Calculated properties

crystal  case  functional  remark  ΔE$_{rxn}$ (species adsorbed separately) [eV]
MoF$_6$(ads) → MoF$_5$(ads) + F(ads) on Mo(110) at a F precoverage of 10.7 nm⁻²  periodic surface cell of 1.12 square nanometres  RPBE//rev-vdW-DF2  this method puts whole depositions too far uphill; the layer rearranges into a higher form than its reference, and a lower one may exist; an adsorbed state may be short-lived; it may split as it lands; the layer has a lower arrangement that the search missed  -0.47
the reaction SiHOC(CH3)(CHC(CH3)(O))* → acac* + SiH* on Co/Si-terminated CoSi2(110)  acac: acetylacetonate  RPBE//rev-vdW-DF2  not checked against measurements  -0.55